In2VO5 (001) surface (Cmcm), thickness t = 5.1 Å by MVS → WF 2.71 eV
TiWNi2Si2 (010) surface (P21/m), thickness t = 5.4 Å by GAM → WF 4.62 eV
MnCo4Ni8 (100) surface (C2/m), thickness t = 3.9 Å by DFT-HSE06 → WF 3.83 eV
MgZr2Ir3 (101) surface (P4/mmm), thickness t = 12.4 Å by DFT-HSE06 → WF 3.54 eV
La3Ga2Ge4 (010) surface (C2/m), thickness t = 8.5 Å by DFT-PBEsol → WF 3.75 eV
B20 nickel monosilicide (001) surface, thickness t = 6.7 Å by DFT (LDA) → WF 4.78 eV; vs observed: NiSi (Pnma): work function 4.82 eV
cerium monoxide (001) surface (Fm-3m), thickness t = 9.8 Å by GAM → WF 2.58 eV
GdNi4As2 (100) surface (P42/mnm), thickness t = 14.4 Å by DFT-PBEsol → WF 4.63 eV
Nb2Se, W substituting for Nb (13-fold site) in a sheet, 1 in 16 by vdW-DF2 (remark: doubtful) → WF 4.41 eV
HfZrBi (Pnma), (001) surface, 14.2 Å film by DFT-HSE06 → WF 3.42 eV
Pt2SnBi, (001) thin film, approximately 15 Å in thickness, {10-10}-oriented with respect to the parent hexagonal axes by optB88-vdW → WF 4.23 eV
PuOsB4 (010) surface (Cmmm), thickness t = 14.1 Å by DFT-PBEsol (remark: not the ground state) → WF 3.15 eV
LaNiGe (100) surface (P4/nmm), thickness t = 8.4 Å by DFT-PBEsol → WF 2.91 eV
BaZnInGa2 (Imm2), (100) surface, 11.3 Å film by mBEEF → WF 3.56 eV
Sc2ZrN3 (10-10) surface (P-3m1), thickness t = 13.8 Å by HSE12s → WF 3.98 eV
Pd3Cu (0001) surface (P63/mmc), thickness t = 6.7 Å by DFT (LDA) (remark: doubtful) → WF 5.57 eV